{"compound": "KTlCl2", "space_group": "P-3m1", "system": "on the lattice of KTlBr2", "method": "GGA-PBE", "frequency of the lowest Γ-point optical mode (negative values denote imaginary frequencies) [cm⁻¹]": 12.18}
{"compound": "rhombohedral perovskite LaGaO₃", "method": "r²SCAN", "frequency of the lowest Γ-point optical mode (negative values denote imaginary frequencies) [cm⁻¹]": 35.64}
{"compound": "Hf₂SrBaO₆", "space_group": "Fm3̄m", "method": "GGA-PBEsol", "frequency of the lowest Γ-point optical mode (negative values denote imaginary frequencies) [cm⁻¹]": -127.5}
{"compound": "ZrHf₂S₂Se₄", "system": "2D form, ε_yy = +2.25%, other strain components zero, y in-plane and ⊥ shortest lattice vector", "method": "GGA-PBEsol", "frequency of the lowest Γ-point optical mode (negative values denote imaginary frequencies) [cm⁻¹]": 49.64}